{"formula": "Co2PdAl3 (110) surface", "sg": "P4/mmm, tetragonal", "case": "5.9 Å thick film", "xc": "r2SCAN+rVV10", "calculated bandgap energy [eV]": 0.00}